DFT results

| Crystal | Symmetry | System | Theory | Ionization energy [eV] |
|---|---|---|---|---|
| CaTiF<sub>6</sub> (calcium hexafluorotitanate) | Fm-3m | (001) surface, 16.5 Å film | LDA | 9.52 |